r2SCAN predicts that Ir2ZrMg [No. 123] has a ħω_p (intraband, unscreened) of 3.36 eV, a smallest eigenvalue of the unscreened plasma frequency tensor of 1.83 eV, an energy of the lowest-lying plasmon of 15.29 eV, a localised surface plasmon Q factor (−ε1/ε2) for 633 nm light of 0.19, a solar energy absorption of an opaque layer of 43 % and a visible light transmittance of a 10 nm film of 24 %.
r2SCAN gives Hf3ScS6 [No. 12] an elastic stiffness C11 of 151 GPa, an elastic stiffness C12 of 38.4 GPa, an elastic stiffness C13 of 54.1 GPa, an elastic stiffness C22 of 177 GPa, an elastic stiffness C23 of 55.9 GPa and an elastic stiffness C33 of 134 GPa.
r2SCAN predicts that Na2Zr4As3O24P3 [No. 155] has a zirconium 4d occupation number per atom of 1.7, an occupied Zr 4d band centre relative to the VBM of -3.67 eV, an arsenic 4s occupation number per atom of 0.5, an occupied As 4s band centre relative to the VBM of -8.46 eV, an arsenic 4p occupation number per atom of 1.1 and an occupied As 4p band centre relative to the VBM of -4.74 eV.
HSE06 gives HgSrCsF6 [No. 74] a calculated minimum direct energy gap of 2.27 eV and a bandgap calculated with spin–orbit coupling (SOC) of 2.21 eV.
r2SCAN gives EuNa2Ge6O14 [No. 5] a volume per atom of 13 Å³ per atom.
r2SCAN predicts that Mg3Pd4Bi [R-3m] has a palladium 4d occupation number per atom of 9.6, a normalized first moment of the occupied Pd 4d projected density of states about EF of -3.09 eV, a bismuth 6s occupation number per atom of 1.8, a normalized first moment of the occupied Bi 6s projected density of states about EF of -11.37 eV, a bismuth 6p occupation number per atom of 3.7 and a normalized first moment of the occupied Bi 6p projected density of states about EF of -3.79 eV.
r2SCAN+U predicts that CoNi3Cs2F12 [No. 12] has a volume per atom of 15 Å³ per atom.
r2SCAN predicts that Pt2MgSi2 [No. 12] has a lightness (L*) of 74, a CIELAB a* of 0.00, a b* coordinate in CIELAB colour space of 4 and a colour coordinate C* (CIELAB) of 4.
r2SCAN gives TiCu2Na2Se4 [No. 12] an unscreened plasma frequency of 1.11 eV, a root mean square (RMS) electron velocity on the Fermi surface of 3.04 ×10⁵ m/s, a product of electrical resistivity ρ and carrier mean free path λ of 125 ×10⁻¹⁶ Ω m², a smallest principal plasma frequency of 0.41 eV, an ωp,max of 1.67 eV and a resistivity × MFP along the best axis of 59.8 ×10⁻¹⁶ Ω m².
r2SCAN+U+rVV10 predicts that MnKCsBr4 [No. 11] (remark: elastically unstable) has an elastic stiffness C11 of 18.3 GPa, an elastic stiffness C12 of 6.6 GPa, an elastic stiffness C13 of 9.8 GPa, an elastic stiffness C22 of 25.4 GPa, an elastic stiffness C23 of 6.4 GPa and an elastic stiffness C33 of 31.9 GPa.
r2SCAN predicts that Ba2In2O5 (barium indate) [No. 121] has an electron DOS effective mass of 0.38 m0, a conduction-band effective DOS at room temperature of 5.8e+18 per cm³, a spacing of the two lowest CBs of 2.77 eV, a valence-band hole effective mass of 2.1 m0, a DOS effective mass m*_DOS (holes) of 2.2 m0 and a VB effective density of states at room temperature of 8.2e+19 per cm³.
r2SCAN predicts that VTi8Ge2 [No. 12] has a total magnetic moment per atom of 0.0 μB per atom.
r2SCAN gives CsNdP4O12 (cesium neodymium tetraphosphate) [No. 14] a cesium 5p occupation number per atom of 6.0, an occupied Cs 5p band centre relative to the VBM of -5.43 eV, a neodymium 5d occupation number per atom of 1.1, an occupied Nd 5d band centre relative to the VBM of -3.36 eV, a phosphorus 3p occupation number per atom of 1.1 and an occupied P 3p band centre relative to the VBM of -5.36 eV.
r2SCAN+U predicts that MnPO4·H2O [No. 15] has a largest on-site spin moment (sphere-integrated) of 3.34 μB and an energy by which the best altermagnetic configuration is favored over the best non-altermagnetic one of -4.1 meV per magnetic atom.
r2SCAN+rVV10 predicts that SrLiCsI4 [No. 11] has a cesium 5p occupation number per atom of 6.0, an occupied Cs 5p band centre relative to the VBM of -7.45 eV, an iodine 5p occupation number per atom of 5.7 and an occupied I 5p band centre relative to the VBM of -1.23 eV.
HSE06 predicts that ZrAgLiF6 [No. 163] has a calculated minimum direct energy gap of 5.50 eV and a bandgap calculated with spin–orbit coupling (SOC) of 5.38 eV.